Compound; System; Theory; Remark; ΔEB(Xe 3d5/2) relative to Xe bound to 2 F in XeF2(g) [eV]
clean Si0.5Ge0.5(100)-p(2×2) with buckled dimers; Xe atom (no bond to the surface) of reacted XeF2 (split into Xe (with no bond to the surface) and 2 × F (on Si)), at a coverage of 0.82/nm²; HSE06 ΔSCF on r²SCAN+rVV10 geometries; "not checked against measurements; one random arrangement of the alloy; other products may be lower"; -4.57